DFT results

r2SCAN+rVV10 predicts that the reaction B-N + HCl → B-Cl + H-N of one molecule with one B-N bond in sp²-bonded amorphous BN (one bond picked for a low TS: B–N = 1.45 Å, attacked B CN 3 (N), leaving N CN 3 (B), angles to bond 112° and 115°, before the molecule approaches) (remark: the glass is a bond-switching model) has a Bader charge of the attacked B of 2.26 e and a Bader charge of the leaving N of -2.27 e.